## Ru(0001), with a quarter layer of O in hcp hollows (2×2), C atom (bonded to 3 H and C; one of 2 alike) of intact adsorbed Ru(EtCp)2, coverage 0.99 per nm²
r2SCAN ΔSCF on r2SCAN+rVV10 geometries results
remark: not checked against measurements
initial-state part of the C 1s shift (relative to C bonded to 3 H and C in gaseous Ru(EtCp)2, after adding the adsorbate-free surface's work function): 1.13 eV

## bare TiN(100), C atom (bonded to 3 H and N; one of 2 alike) of intact adsorbed 1,3-dimethylimidazol-2-ylidene, coverage 0.86 per nm²
r2SCAN ΔSCF on r2SCAN+rVV10 geometries results
remark: not checked against measurements
initial-state part of the C 1s shift (relative to C bonded to 3 H and N in gaseous IMe, after adding the adsorbate-free surface's work function): 1.06 eV